gaseous NiCl2, 10 Pa in 100 Pa of N2 by unimolecular rate theory on CCSD(T)//PBE0-D3(BJ) (remark: the same calculation in ωB97M-V missed its lab check on main-group rates; the vapour is mostly oligomers, which may decompose faster; faster routes may be missing; the program warned about an electronic state; a large T1 diagnostic) -> log10 of an upper bound on the total one-step unimolecular decomposition rate by way of monomers in s⁻¹ (100 °C) -43.5, log10 of an upper bound on the total one-step unimolecular decomposition rate by way of monomers in s⁻¹ (200 °C) -30.8, log10 of an upper bound on the total one-step unimolecular decomposition rate by way of monomers in s⁻¹ (300 °C) -22.7, log10 of an upper bound on the total one-step unimolecular decomposition rate by way of monomers in s⁻¹ (400 °C) -17.5
gaseous RhCl3, 10 Pa in 100 Pa of N2 by unimolecular rate theory on ωB97M-V//PBE0-D3(BJ) (remark: this method missed its lab check on main-group rates; the vapour is mostly oligomers, which may decompose faster; faster routes may be missing; the fastest channel needs a change of spin, so may be far slower; unsure, as CCSD(T) disagrees; a ground state's spin is unsure) -> log10 of an upper bound on the total one-step unimolecular decomposition rate by way of monomers in s⁻¹ (100 °C) -20.2, log10 of an upper bound on the total one-step unimolecular decomposition rate by way of monomers in s⁻¹ (200 °C) -12.1, log10 of an upper bound on the total one-step unimolecular decomposition rate by way of monomers in s⁻¹ (300 °C) -7.0, log10 of an upper bound on the total one-step unimolecular decomposition rate by way of monomers in s⁻¹ (400 °C) -3.5, temperature at which an upper bound on the total one-step unimolecular decomposition rate by way of monomers reaches 0.01 s⁻¹ 460 °C